When RhSiSb (P4/nmm, tetragonal) is calculated with r²SCAN+rVV10, the calculated band-gap energy is 0.00 eV.
When Ir2VO6 (P42/mnm, tetragonal) is calculated with DFT-r2SCAN, the bulk modulus B is 283 GPa.
When In2Ta2O5 (P21/c, monoclinic) (no spin) is calculated with DFT-r2SCAN, the density ρ is 7.49 g/cm³, the crystal binding energy relative to isolated atoms is 6.17 eV per atom and the density of states at the Fermi level is 0.199 per eV per atom.
We ran PBEsol+DMFT at 600 K with U = 6.4 eV and a fixed double counting on CaFeNiP2 (I-4m2, tetragonal) (u: 6.4, double counting: fixed, bands: pbesol, kelvin: 600) and found that its smaller of the magnetic-ion shares of the valence and conduction band edge states in DMFT, taken as 0 when no gap exists or a wide band sets it is 0.00 %.
When KSrGeNbO6 (F-43m, cubic) is calculated with a learned potential, quasi-harmonic to first order, on a structure that the potential relaxed and DFT didn't, the axial thermal expansivity (1/c)(dc/dT) at 300 K from an ML potential is 7.4 ×10⁻⁶ K⁻¹.
When Na3Cu3O4 (C2/m) is calculated with r²SCAN+U, the atomic volume is 11.9 Å³ per atom.
When Mn11Si9N20 (I-4) is calculated with DFT-r2SCAN, the maximum on-site magnetic moment is 3.78 Bohr magnetons, the magnetic polarization J is 0.08 T, the Fermi-level spin polarization magnitude is 100 % and the FM stabilisation energy against the most favourable competing order is -347 meV per magnetic atom.
We ran r²SCAN+rVV10 on Ca5Bi6NiO12Cl6 (Pm, monoclinic) and found that its modulus of rigidity (G) is 22 GPa and its elastic modulus (E) is 57 GPa.
We ran r²SCAN+rVV10 on Ag5TiS4 (P-1, triclinic) and found that its density ρ is 6.34 g/cm³, its E_hull (compound itself excluded from the hull) is 29 meV per atom, its crystal binding energy relative to isolated atoms is 3.80 eV per atom and its density of states at the Fermi level is 0.18 per eV per atom.
We ran DFT-r2SCAN on CrAgAl2 (P4mm) and found that its ΔHf is -0.09 eV per atom.
When AlV3O6 (Ia-3, cubic) is calculated with r²SCAN+U, the density ρ is 4.59 g/cm³ and the E_hull (compound itself excluded from the hull) is 15 meV per atom.
We ran spin-polarised G0W0 from HSE06 (with r²SCAN+U's spin-orbit coupling added) on Cu2MgO4 (Fd-3m, cubic) (start: HSE06) and found that its QP band gap Eg (G0W0/HSE06, with SOC) is 2.59 eV, its conduction band edge spin splitting (HSE06+G0W0 with SOC) is 3.35 eV and its separation between the CBM and the lowest empty d state in spin-orbit-corrected one-shot GW starting from HSE06 is 0.00 eV.
We ran DFT-r2SCAN on SrMo2O4 (P4/mmm) and found that its magnetic moment is 0.00 μB per atom.
We ran DFT-r2SCAN on Ag2Nb2S5 (Pnma, orthorhombic) and found that its density ρ is 5.45 g/cm³, its E_hull (compound itself excluded from the hull) is 16 meV per atom and its crystal binding energy relative to isolated atoms is 4.56 eV per atom.
As measured, Sb2S3 (Pnma) has a formation enthalpy of -36 kcal/mol (298 K). When Sb2S3 (Pnma) is calculated with HSE06+D3, the ΔHf is -0.30 eV per atom.
When CaC2As2 (Pm, monoclinic) is calculated with DFT-r2SCAN, the density ρ is 4.02 g/cm³, the E_hull (compound itself excluded from the hull) is 52 meV per atom, the crystal binding energy relative to isolated atoms is 5.09 eV per atom and the density of states at the Fermi level is 0.11 per eV per atom.
When LaFeF6 (P21/m) is calculated with r²SCAN+U, the magnetic moment is 0.00 μB per atom.
We ran r²SCAN+rVV10 on WCu3As4 (Cmc21, orthorhombic) and found that its magnetic moment is 0.00 μB per atom.
We ran DFT-r2SCAN on BaYCuFeO5 (P4mm, tetragonal) and found that its modulus of rigidity (G) is 66 GPa and its elastic modulus (E) is 168 GPa.
We ran HSE06+D3 on Ge5Se4S (C2/m, monoclinic) and found that its magnetic moment is 0.00 μB per atom.
We ran DFT-r2SCAN on InGe3N5 (Pca21) and found that its density ρ is 5.68 g/cm³, its E_hull (compound itself excluded from the hull) is 57 meV per atom and its crystal binding energy relative to isolated atoms is 4.31 eV per atom.
When TiO(CO3) (Pbca, orthorhombic) is calculated with r²SCAN+rVV10, the atomic volume is 10.2 Å³ per atom.
When NaScGeS4 (C2/m, monoclinic) (gap: G0W0, wavelength: 589, thickness: 500) is calculated with r²SCAN with independent particles and G0W0's gap, at 589 nm, the refractive index at 589 nm (for photon energies below the direct gap) is 2.25 and the birefringence Δn at 589 nm for a photon energy below the direct gap is 0.212.
We ran r²SCAN+rVV10 on HfSbPS6 (P21/c, monoclinic) and found that its atomic volume is 24.2 Å³ per atom.
When NiSnO3 (R-3, rhombohedral) is calculated with r²SCAN+U+rVV10, the maximum on-site magnetic moment is 1.71 Bohr magnetons, the magnetic polarization J is 0.00 T and the FM stabilisation energy against the most favourable competing order is -2.2 meV per magnetic atom.
When MgZnBeO3 (Pbca, orthorhombic) is calculated with DFT-r2SCAN, the calculated band-gap energy is 3.53 eV.
We ran DFT-r2SCAN on Ba2V4As3Te (P4/mmm) and found that its density ρ is 5.94 g/cm³, its crystal binding energy relative to isolated atoms is 4.21 eV per atom and its density of states at the Fermi level is 0.304 per eV per atom.
We ran r²SCAN+rVV10 on ZnSnO (Cm, monoclinic) and found that its magnetic moment is 0.00 μB per atom.
We ran a fit to the RPA's screening (on r²SCAN's bands) on LaF3 (P63/m, hexagonal) and found that its range-separation parameter μ is 1.41 Å⁻¹.
We ran r²SCAN+rVV10 on Rh2Pd3Bi4 (C2/m, monoclinic) and found that its density ρ is 12.12 g/cm³, its E_hull (compound itself excluded from the hull) is 90 meV per atom, its crystal binding energy relative to isolated atoms is 4.07 eV per atom and its density of states at the Fermi level is 0.59 per eV per atom.
When Cs4Li2Cu5GaF24 (P2/m, monoclinic) is calculated with r²SCAN+U, the modulus of rigidity (G) is 29 GPa and the elastic modulus (E) is 74 GPa.
When Sn8SeS7 (R3, rhombohedral) (light: lamp, lifetime: 1, gap: HSE06, bands: semilocal) is calculated with AMSET (on r²SCAN's bands), the electron mobility in the cell is 61.8 cm2/V·s and the hole mobility in the cell is 33.2 cm2/V·s.